First-principles data

Task: estimate the DFT-PBEsol result for rhombohedral Ga5N3PAs (space group R3m, rhombohedral).
Answer: enthalpy of formation -0.2 eV/atom

Task: estimate the DFT-r2SCAN result for monoclinic magnesium metagermanate (space group P21/m, monoclinic) (+1.5% uniaxial strain along [010]).
Answer: hole conductivity effective mass (directional harmonic mean) 3.135 m_0

Task: estimate the DFT (LDA) result for Ag3ClI2 (space group Imm2).
Answer: hole conductivity effective mass (directional harmonic mean) 0.423 m_0

Q: What does DFT-HSE06 give for cubic Fe13Ge3 (space group Pm-3m, cubic) (+0.75% uniaxial strain along [110])?
A: The magnetization M is 2.3 μB per atom.